First-principles data

(110) CoHfInNi surface (space group F-43m), 4.4 Å thick film / PBEsol / magnetic moment 0.0 μB/atom
PtNi2 (space group C2/m), (100) surface, 3.9 Å film / N12 / magnetic moment 0.7 μB/atom